{"formula": "ordered Ti0.5Hf0.5B", "sg": "Amm2, #38", "xc": "r2SCAN meta-GGA", "phonon-limited resistivity at 300 K [μΩ cm]": 19}
{"formula": "ZnSc3Ru2 intermetallic", "sg": "P4/mmm, #123", "xc": "DFT (PBEsol)", "phonon-limited resistivity at 300 K [μΩ cm]": 12}
{"formula": "W2Ru3Ag3", "sg": "Amm2", "xc": "r2SCAN meta-GGA", "phonon-limited resistivity at 300 K [μΩ cm]": 73}
{"formula": "Zr3CdC", "sg": "Pm-3m", "xc": "r2SCAN meta-GGA", "phonon-limited resistivity at 300 K [μΩ cm]": 33}
{"formula": "HfNbC2 (hafnium niobium carbide)", "sg": "R-3m, #166", "xc": "r2SCAN meta-GGA", "phonon-limited resistivity at 300 K [μΩ cm]": 22}
{"formula": "PdAuCuZn intermetallic", "sg": "Pmmm, #47", "xc": "r2SCAN meta-GGA", "phonon-limited resistivity at 300 K [μΩ cm]": 5}
{"formula": "Pt2Ag intermetallic", "sg": "I4/mmm, #139", "xc": "r2SCAN meta-GGA", "phonon-limited resistivity at 300 K [μΩ cm]": 17}
{"formula": "V2In", "sg": "I4/mmm", "xc": "DFT (PBEsol)", "phonon-limited resistivity at 300 K [μΩ cm]": 16}
{"formula": "CaCu2GaAl", "sg": "I-4m2", "xc": "DFT (PBEsol)", "phonon-limited resistivity at 300 K [μΩ cm]": 10}
{"formula": "TiMoCN", "sg": "P-6", "case": "on the lattice of ZrMoCN", "xc": "DFT (PBEsol)", "phonon-limited resistivity at 300 K [μΩ cm]": 101}
{"formula": "Ta4ON", "sg": "I-4m2, #119", "case": "using the Ta4CN cell parameters", "xc": "r2SCAN meta-GGA", "phonon-limited resistivity at 300 K [μΩ cm]": 31}
{"formula": "IrPtCuGa intermetallic", "sg": "F-43m, #216", "xc": "DFT (PBEsol)", "phonon-limited resistivity at 300 K [μΩ cm]": 5}
{"formula": "CaAuGaAl2 intermetallic", "sg": "I4mm, #107", "xc": "DFT (PBEsol)", "phonon-limited resistivity at 300 K [μΩ cm]": 11}
{"formula": "Ca3AuAl3Si2 (calcium gold aluminum silicide)", "sg": "P-62m, #189", "xc": "DFT (PBEsol)", "remark": "doubtful", "phonon-limited resistivity at 300 K [μΩ cm]": 77}
{"formula": "Ti2NiAl8 intermetallic", "sg": "P4/mmm, #123", "xc": "r2SCAN meta-GGA", "phonon-limited resistivity at 300 K [μΩ cm]": 27}
{"formula": "CdY4Zn2Al intermetallic", "sg": "R-3m, #166", "xc": "r2SCAN meta-GGA", "phonon-limited resistivity at 300 K [μΩ cm]": 48}